Simulation summary

According to optB88-vdW, Ag2 S1 Sc2 Se7 Ti2 [Cm] (remark: doubtful: it includes the strain energy of another functional's geometry) has an energy of mixing from ScAgTiS4 and ScAgTiSe4 in the Imma structure of 2.398 meV/atom.